Si2N2O (space group Cmc21), sinoite-type, axes ordered c < b < a, [010] uniaxial tension, transverse and shear stresses relaxed
functional: DFT (r2SCAN)
minimum Si–N distance at maximum stress among atoms that are neighbors in the unstrained crystal: 1.7 angstrom
longest Si-N distance at maximum stress among pairs that are neighbours in the undeformed lattice: 2.01 angstrom
minimum Si–O distance at maximum stress among atoms that are neighbors in the unstrained crystal: 1.62 angstrom
longest Si-O distance at maximum stress among pairs that are neighbours in the undeformed lattice: 1.62 angstrom